Simulation summary

With r2SCAN, we obtain for an In atom (bonded to 5 O; to 4 O without the defect; 3.10 Å from the defect) at interstitial H (charge -1; as a hydroxyl; nearest metals Ga at 2.4 Å, In at 2.6 Å, In at 2.7 Å, Ga at 2.7 Å and Ga at 2.9 Å) in low-density a-InGaZnO4 (ρ = 5.53 g/cm³) (remark: not checked against measurements; a learned potential made the glass; metals trap two of the electrons, and in HSE06 such forms are almost never as stable as charge +1; without the cell's charged background, about 0.2 eV higher per unit of positive charge; with the core hole its sign may differ) an initial-state In 1s core-level binding energy shift relative to the In average in the defect-free film of 0.06 eV and a ΔEB(In 1s, initial state) with respect to the same site in the defect-free cell of -0.19 eV.